| Compound | Symmetry | Case | Theory | Remark | ²⁹Si a_iso [MHz] | ²⁹Si anisotropic hyperfine parameter b (with A∥ = a + 2b) [MHz] |
|---|---|---|---|---|---|---|
| 4H-CSi | P63mc | substitutional Cl on the C site, 4H polytype, charge +2, spin 1/2, on the hexagonal site of C, about Cs symmetry, nucleus: Si with 4 C at 1.88 to 1.90 Å and 1 Si at 2.62 Å, 2.62 Å from the atom with the most spin, mean of 2 alike | PBEsol on HSE06 geometries | the isotropic part lacks core polarization | -27.3 | -1.06 |
| Si-I | - | Zn–Ga complex (Zn_Si–Ga_Si), charge 0, spin 1/2, about Cs symmetry, nucleus: Si with 3 Si at 2.32 to 2.36 Å and 1 Zn at 2.39 Å, with the most spin, mean of 2 alike | PBEsol on HSE06 geometries | probably depends on the cell's size; the isotropic part lacks core polarization | -26.9 | -11.5 |
| beta-N4Si3 | - | interstitial N, charge 0, spin 1/2, about Cs symmetry, nucleus: Si with 4 N at 1.70 to 1.71 Å, 2.81 Å from the atom with the most spin | HSE06 | the isotropic part lacks core polarization | 18.4 | 0.29 |